Calculated properties

Calculations on an In atom (bonded to 5 O; 3.45 Å from the defect) at an O vacancy (charge +2; the missing O was bonded to 3 In and 1 Zn; nearest metals Zn at 1.3 Å, In at 2.3 Å, In at 2.4 Å, In at 2.9 Å and Zn at 3.2 Å) in amorphous InZnO_x (In/Zn = 5/1) with r²SCAN (remark: such values missed their lab check, which had only other elements; a learned potential made the glass; includes a lasting rearrangement of the glass) yield a quadrupole coupling C_Q of ¹¹⁵In of -164 MHz and a field-gradient asymmetry η of 0.12.
With LAK on r2SCAN geometries, we obtain for an In atom (with a share of the trapped electrons; neighbours O at 2.11, 2.14, 2.17 and 2.19 Å; nearest metal In at 2.92 Å; 4.39 Å from the defect) at interstitial H (charge -1; as a hydroxyl; nearest metals Zn at 2.5 Å, Zn at 2.6 Å, Zn at 2.6 Å, In at 2.7 Å and In at 2.8 Å) in amorphous InZnO_x (In/Zn = 2/1) (remark: such values missed their lab check, which had only other elements; a learned potential made the glass; it may ionize in a larger cell; metals trap two of the electrons, and in HSE06 such forms are almost never as stable as charge +1) a quadrupole coupling C_Q of ¹¹⁵In of 143 MHz and a field-gradient asymmetry η of 0.38.